Computed values

pristine W(110), tetrakis(dimethylamido)hafnium adsorbed on a full inhibitor layer of butylsilane (bound by SiH3(nBu) → SiC4H11* + ½ H2; 4.7 per nm²), 1.48 nm² cell, gas at 10 Pa
functional: transition-state theory on rev-vdW-DF2//r²SCAN+rVV10
remark: not checked against measurements; with estimated vibrations
log10 of the equilibrium fractional coverage by the intact molecule, ignoring reactions (250 °C): -10.9

model native oxide of Cu: Cu2O(100), bridging OH coverage 5.6 per nm², HfCl4 adsorbed on a full inhibitor layer of 3-hexyne (bound by hexyne + H* → C6H11*; 2.8 per nm²), 1.43 nm² cell, gas at 10 Pa
functional: transition-state theory on rev-vdW-DF2//r²SCAN+rVV10
remark: not checked against measurements; it binds more strongly between the inhibitors; with estimated vibrations
log10 of the equilibrium fractional coverage by the intact molecule, ignoring reactions (250 °C): -5.9

pristine Cu(111), tricarbonyl(1,3-cyclohexadiene)ruthenium adsorbed on a full inhibitor layer of butanethiol (bound by BuSH → C4H9S* + ½ H2; 6.1 per nm²), less one molecule per cell,, 1.48 nm² cell, gas at 10 Pa
functional: transition-state theory on r²SCAN+rVV10
remark: not checked against measurements; with estimated vibrations
log10 of the equilibrium fractional coverage by the intact molecule, ignoring reactions (250 °C): -9.2

a-SiO2 (4.1 OH/nm²), dicarbonyl(methylcyclopentadienyl)(nitrosyl)molybdenum adsorbed on a full inhibitor layer of acetic acid (bound by AcOH + OH* → C2H3O2* + H2O; 3.4 per nm²), less one molecule per cell,, 1.45 nm² cell, gas at 10 Pa
functional: transition-state theory on optB88-vdW//r²SCAN+rVV10
remark: not checked against measurements; one patch of a glass that a learned potential made; the slab has a lower form; with estimated vibrations
log10 of the equilibrium fractional coverage by the intact molecule, ignoring reactions (250 °C): -5.7

pristine Ru(0001), methanesulfonic acid adsorbed, 1.01 nm² cell, gas at 10 Pa
functional: transition-state theory on optB88-vdW//r²SCAN+rVV10
remark: not checked against measurements; a lower, reacted state exists
log10 of the equilibrium fractional coverage by the intact molecule, ignoring reactions (250 °C): -4.5

Ru(0001) surface covered by disordered RuO2 with 3.8 OH/nm² (Ru native-oxide model), trichloro(cyclopentadienyl)hafnium adsorbed, 1.57 nm² cell, gas at 10 Pa
functional: transition-state theory on r²SCAN+rVV10
remark: not checked against measurements; a structure isn't fully relaxed; includes a change of the surface's moments; one patch of a glass that a learned potential made
log10 of the equilibrium fractional coverage by the intact molecule, ignoring reactions (250 °C): 0.0

H/Si(110) (1 H on each first-layer Si), Mo(CO)6 adsorbed, 1.25 nm² cell, gas at 10 Pa
functional: transition-state theory on optB88-vdW//r²SCAN+rVV10
remark: not checked against measurements
log10 of the equilibrium fractional coverage by the intact molecule, ignoring reactions (250 °C): -9.0

hydroxylated (-111) surface of monoclinic HfO2 with terminal and bridging OH coverages of 2.3 and 2.3 nm⁻², respectively, tetrakis(dimethylamido)hafnium adsorbed on a full inhibitor layer of aniline (bound by aniline + OH* → C6H6N* + H2O; 4.6 per nm²), 1.31 nm² cell, gas at 10 Pa
functional: transition-state theory on r²SCAN+rVV10
remark: not checked against measurements; with estimated vibrations
log10 of the equilibrium fractional coverage by the intact molecule, ignoring reactions (250 °C): -9.9

β-Si3N4(0001) with 6.0 OH and 6.0 NH per nm², carrying the product of O-H* + Mo(NtBu)2(NMe2)2 → O-Mo(NtBu)2(NMe2)* + HNMe2, H2 adsorbed, 1.50 nm² cell, gas at 10 Pa
functional: transition-state theory on r²SCAN+rVV10
remark: not checked against measurements; the precursor's own reaction is doubtful; the slab has a lower form
log10 of the equilibrium fractional coverage by the intact molecule, ignoring reactions (250 °C): -7.9

amorphous Al2O3 with 7.2 OH per nm², MoO2Cl2 adsorbed on a full inhibitor layer of trimethoxy(phenyl)silane (bound by SiPh(OMe)3 + H* → SiC8H11O2* + CH4O; 1.8 per nm²), less one molecule per cell,, 1.11 nm² cell, gas at 10 Pa
functional: transition-state theory on r²SCAN+rVV10
remark: not checked against measurements; one patch of a glass that a learned potential made; the slab has a lower form; with estimated vibrations
log10 of the equilibrium fractional coverage by the intact molecule, ignoring reactions (400 °C): -3.2

pristine Co(0001), (1,3-cyclohexadiene)(p-cymene)ruthenium adsorbed, 1.47 nm² cell, gas at 10 Pa
functional: transition-state theory on rev-vdW-DF2//r²SCAN+rVV10
remark: this method missed its lab check on desorption; a lower, reacted state exists
log10 of the equilibrium fractional coverage by the intact molecule, ignoring reactions (250 °C): -3.4

clean TiN(100) surface, Mo(CO)6 adsorbed on a full inhibitor layer of thiophene (bound by thiophene → C4H3S* + ½ H2; 3.9 per nm²), less one molecule per cell,, 1.78 nm² cell, gas at 10 Pa
functional: transition-state theory on optB88-vdW//r²SCAN+rVV10
remark: not checked against measurements; with estimated vibrations
log10 of the equilibrium fractional coverage by the intact molecule, ignoring reactions (250 °C): -3.8

Mo(110), with half a layer of O in threefold hollows (2×1), tetrakis(dimethylamido)hafnium adsorbed on a full inhibitor layer of aniline (bound by aniline → C6H6N* + ½ H2; 3.9 per nm²), 1.82 nm² cell, gas at 10 Pa
functional: transition-state theory on optB88-vdW//r²SCAN+rVV10
remark: not checked against measurements; with estimated vibrations
log10 of the equilibrium fractional coverage by the intact molecule, ignoring reactions (250 °C): -6.7

rutile SnO2(110) bearing 4.7 on-top (terminal) OH and 4.7 bridging OH per square nanometre, MoF6 adsorbed, 1.29 nm² cell, gas at 10 Pa
functional: transition-state theory on ωB97M-V//r²SCAN+rVV10
remark: not checked against measurements; includes a surface proton's move; sensitive to the slab's thickness
log10 of the equilibrium fractional coverage by the intact molecule, ignoring reactions (250 °C): -1.4

amorphous Ta2O5 with 4.7 OH nm⁻² after the reaction O-H* + MoOF4 → O-MoOF3* + HF, H2 adsorbed, 1.27 nm² cell, gas at 10 Pa
functional: transition-state theory on r²SCAN+rVV10
remark: not checked against measurements; one patch of a glass that a learned potential made; the precursor's own reaction is doubtful; the slab has a lower form
log10 of the equilibrium fractional coverage by the intact molecule, ignoring reactions (250 °C): -7.2

Si0.5Ge0.5(100) with OH on each dimer's Si and H on its Ge, on alternate sides of the row, MoCl5 adsorbed on a full inhibitor layer of (dimethylamino)trimethylsilane (bound by SiMe3(NMe2) + H* → SiC3H9* + C2H7N; 3.3 per nm²), 1.22 nm² cell, gas at 10 Pa
functional: transition-state theory on rev-vdW-DF2//r²SCAN+rVV10
remark: not checked against measurements; one random arrangement of the alloy; with estimated vibrations
log10 of the equilibrium fractional coverage by the intact molecule, ignoring reactions (400 °C): -8.4